Simulation summary

formula & case & theory & effective coordination number of Tm & average first-shell bond length of Tm [Å] & effective coordination number of Zr & average first-shell bond length of Zr [Å] & effective coordination number of O & average first-shell bond length of O [Å] \\
\hline
P21/c ZrO2 with 12.5% of the cations replaced by Tm, charge-balanced by O vacancies at 3.12% site concentration & no applied stress, one SQS realization with cell contents Zr28Tm4O62 & r²SCAN+rVV10 & 6.8 & 2.256 & 6.4 & 2.132 & 3.4 & 2.145 \\